Simulation summary

Within DFT-r2SCAN, HfTe5 [Cmcm] is found to have a volume-normalized absorption cross-section of a small spherical particle in water, averaged over λ = 400–700 nm of 17.3 μm² per μm³.
Within MPB, on r²SCAN with the gap of HSE06, TiSn(BO3)2 [R-3] is found to have a shortest anomalous-dispersion wavelength λ_min of a waveguide of 829 nm.
Within DFT-r2SCAN, tetragonal Sc2GeP [I41/amd] is found to have a shear modulus of 24 GPa and an E-modulus of 66 GPa.
Within r²SCAN+rVV10, the (211) surface plane of chalcopyrite CdSiSb2 is found to have a surface formation energy of 0.7 J/m^2.